1. amorphous SiO_x (x = 1.75) in a supercell of composition Si40O70, reaction Si-Si + H2 → Si-H + H-Si of one molecule with one Si-Si bond, at one 2.33 Å bond picked for a low transition state and as typical, with the attacked Si bonded to 3 O and 1 Si, and the leaving Si to 2 O and 2 Si at angles of 103°, 113° and 114° to the bond: transition-state theory on r2SCAN+rVV10 (remark: not checked against measurements; the glass is a bond-switching model; other bonds change too; may be several orders of magnitude too high; no tunnelling or back reaction) log10(k/s⁻¹) at 25 °C, with the molecule already next to the bond -30.4, log10 per-bond rate (s⁻¹, equilibrated with 1 bar of gas, 25 °C) -32.9
2. non-crystalline Al2SiO5, reaction Al-O + HBr → Al-Br + H-O of one molecule with one Al-O bond, attack at the Al of one AlO4 unit, 1.81 Å bond taken as typical, leaving O shared by 3 Al at 110° and 115° to this bond: transition-state theory on r2SCAN+rVV10 (remark: not checked against measurements; a learned potential made the glass; other bonds change too; may be several orders of magnitude too high; the search is unsure in glasses with a metal; the attacked bond doesn't fully break; no tunnelling or back reaction) log10(k/s⁻¹) at 25 °C, with the molecule already next to the bond -6.6, log10 per-bond rate (s⁻¹, equilibrated with 1 bar of gas, 25 °C) -46.6